Computed values

Crystal; Space group; Case; Functional; Result
LaAg2AlIn; P4/mmm, #123; -; WC; D(E) averaged from about 0.4 eV below to about 0.4 eV above EF 0.649 states/eV per atom
Ca4Ir; I41/amd, #141; (001) surface plane, 6.1 Å slab; r²SCAN+SOC; D(E) averaged from about 0.4 eV below to about 0.4 eV above EF 0.654 states/eV per atom
HfPd2In; P4/mmm, #123; neutral In_{Pd} defect, supercell of 32 atoms; BEEF-vdW; D(E) averaged from about 0.4 eV below to about 0.4 eV above EF 0.449 states/eV per atom
NbWV2S8; P3m1, #156; Y_{Nb} defect, 1 out of 4; r²SCAN; "D(E) averaged from about 0.4 eV below to about 0.4 eV above EF 0.274 states/eV per atom; spin polarization P close to the Fermi level -20.79 %; total magnetization of the cell 7.732 μ_B; maximum spin magnetic moment on a single atom 1.000 μ_B"
SnGe5; P-3m1, #164; neutral v_{Sn} defect, supercell of 36 atoms; GGA-PBEsol; D(E) averaged from about 0.4 eV below to about 0.4 eV above EF 0.197 states/eV per atom
L10 AuCu; P4/mmm; Ge substituting for Au, 25% Ge; MVS; D(E) averaged from about 0.4 eV below to about 0.4 eV above EF 0.287 states/eV per atom
ScRu2Ga2; P4/mbm, #127; -; GGA-PBEsol; D(E) averaged from about 0.4 eV below to about 0.4 eV above EF 0.409 states/eV per atom
LaPd2Al3; P6/mmm; In substituting for Al, 16.7% In; HSE; D(E) averaged from about 0.4 eV below to about 0.4 eV above EF 0.334 states/eV per atom